Task: estimate the r2SCAN+rVV10//rev-vdW-DF2 result for an adlayer of SiF on Rh(100) (1.16 nm² cell).
Answer: average formation energy per adsorbate at a coverage of 13.8 nm⁻², relative to gas-phase HF, SiH₄ and H₂ -3.39 eV

Task: estimate the RPBE//rev-vdW-DF2 result for an adlayer of CH3CH(CH2)CH3 on Al/Cu-terminated θ-CuAl2(101) (1.41 nm² cell) (remark: not checked against measurements).
Answer: average formation energy per adsorbate at a coverage of 0.7 nm⁻², relative to gas-phase CH₄ and H₂ 3.09 eV, average formation energy per adsorbate at a coverage of 1.4 nm⁻², relative to gas-phase CH₄ and H₂ 3.11 eV, average formation energy per adsorbate at a coverage of 2.1 nm⁻², relative to gas-phase CH₄ and H₂ 3.16 eV, average formation energy per adsorbate at a coverage of 2.8 nm⁻², relative to gas-phase CH₄ and H₂ 3.20 eV, average formation energy per adsorbate at a coverage of 3.6 nm⁻², relative to gas-phase CH₄ and H₂ 3.27 eV and average formation energy per adsorbate at a coverage of 4.3 nm⁻², relative to gas-phase CH₄ and H₂ 3.35 eV

Task: estimate the r2SCAN+rVV10//rev-vdW-DF2 result for an adlayer of iPr-amd on Al/Cu-terminated η2-CuAl(001) (axes b < c < a) (1.48 nm² cell, iPr-amd: N,N'-diisopropylacetamidinate) (remark: not checked against measurements; at best metastable in rev-vdW-DF2; may be far too high, as forms that rebuild the surface were set aside).
Answer: average formation energy per adsorbate at a coverage of 2.7 nm⁻², relative to gas-phase CH₄, NH₃ and H₂ 7.31 eV

Q: What does RPBE//rev-vdW-DF2 give for adsorbed OH on the (100) surface of iridium (slab area 1.19 × 10⁻¹⁴ cm² per cell)?
A: The average formation energy per adsorbate at a coverage of 0.8 nm⁻², relative to gas-phase H₂O and H₂ is 0.09 eV, the average formation energy per adsorbate at a coverage of 5.0 nm⁻², relative to gas-phase H₂O and H₂ is -0.02 eV, the average formation energy per adsorbate at a coverage of 6.7 nm⁻², relative to gas-phase H₂O and H₂ is -0.03 eV, the average formation energy per adsorbate at a coverage of 11.8 nm⁻², relative to gas-phase H₂O and H₂ is 0.22 eV, the average formation energy per adsorbate at a coverage of 13.4 nm⁻², relative to gas-phase H₂O and H₂ is 0.32 eV and the average formation energy per adsorbate at a coverage of 14.3 nm⁻², relative to gas-phase H₂O and H₂ is 0.46 eV.

Task: estimate the r2SCAN+rVV10//rev-vdW-DF2 result for an adlayer of HfCp on Hf/N-terminated HfN(100) (1.54 nm² cell) (remark: not checked against measurements; may be too high, as it was run without spin).
Answer: mean reaction energy per adsorbate for forming the adlayer from Hf(s), CH₄(g) and H₂(g), at 2.6 nm⁻² 4.41 eV, mean reaction energy per adsorbate for forming the adlayer from Hf(s), CH₄(g) and H₂(g), at 3.9 nm⁻² 4.61 eV, mean reaction energy per adsorbate for forming the adlayer from Hf(s), CH₄(g) and H₂(g), at 4.5 nm⁻² 4.81 eV and mean reaction energy per adsorbate for forming the adlayer from Hf(s), CH₄(g) and H₂(g), at 5.2 nm⁻² 5.16 eV

Task: estimate the RPBE//rev-vdW-DF2 result for an adlayer of PtCp on Pt(111) (slab area 1.69 × 10⁻¹⁴ cm² per cell) (remark: not checked against measurements; lies above a mixture of thinner and denser layers in rev-vdW-DF2).
Answer: mean reaction energy per adsorbate for forming the adlayer from Pt(s), CH₄(g) and H₂(g), at 1.8 nm⁻² 6.68 eV and mean reaction energy per adsorbate for forming the adlayer from Pt(s), CH₄(g) and H₂(g), at 3.0 nm⁻² 6.84 eV

Task: estimate the RPBE//rev-vdW-DF2 result for an adlayer of atomic Ni on Ni/Si-terminated NiSi(010) (axes b < a < c) (slab area 1.16 × 10⁻¹⁴ cm² per cell) (remark: not checked against measurements; the surface itself rearranges; at best metastable in rev-vdW-DF2; lies above a mixture of thinner and denser layers in rev-vdW-DF2).
Answer: mean formation energy per adsorbate at 10.4 per nm², against Ni(s) -0.18 eV

Task: estimate the rev-vdW-DF2 result for atomic oxygen adsorbed on ZrAl₃(110) (D0_23 structure, Al termination) (slab area 1.47 × 10⁻¹⁴ cm² per cell) (remark: not checked against measurements; lies above a mixture of thinner and denser layers in rev-vdW-DF2).
Answer: adsorbate formation energy averaged over the layer, 4.1 nm⁻², with the chemical potential set by O₂(g) -4.33 eV and adsorbate formation energy averaged over the layer, 6.1 nm⁻², with the chemical potential set by O₂(g) -4.32 eV

Task: estimate the RPBE//rev-vdW-DF2 result for CH₃C-covered Al-terminated Ni₂Al₃(101̄1) (slab area 1.21 × 10⁻¹⁴ cm² per cell) (remark: not checked against measurements; the surface itself rearranges).
Answer: average formation energy per adsorbate at a coverage of 9.1 nm⁻², relative to gas-phase CH₄ and H₂ 2.97 eV

Task: estimate the r2SCAN+rVV10//rev-vdW-DF2 result for an adlayer of Cp on Si/Ti-terminated Ti₅Si₃(0001) (slab area 1.44 × 10⁻¹⁴ cm² per cell) (remark: not checked against measurements; run without spin, with rev-vdW-DF2's change with spin added; the program warned about an electronic state).
Answer: average formation energy per adsorbate at a coverage of 0.7 nm⁻², relative to gas-phase CH₄ and H₂ 4.43 eV and average formation energy per adsorbate at a coverage of 1.4 nm⁻², relative to gas-phase CH₄ and H₂ 4.46 eV

Q: What does rev-vdW-DF2 give for an adlayer of NH2 on Al/Ru-terminated RuAl(110) (1.01 nm² cell) (remark: not checked against measurements)?
A: The average formation energy per adsorbate at a coverage of 13.8 nm⁻², relative to gas-phase NH₃ and H₂ is -0.13 eV.

Q: What does RPBE//rev-vdW-DF2 give for atomic O adlayer on Al-terminated NiAl(100) (slab area 1.0 × 10⁻¹⁴ cm² per cell) (remark: not checked against measurements; the surface itself rearranges; lies above a mixture of thinner and denser layers in rev-vdW-DF2; may be far too high, as forms that rebuild the surface were set aside)?
A: The adsorbate formation energy averaged over the layer, 9.0 nm⁻², with the chemical potential set by O₂(g) is -4.06 eV and the adsorbate formation energy averaged over the layer, 10.0 nm⁻², with the chemical potential set by O₂(g) is -3.97 eV.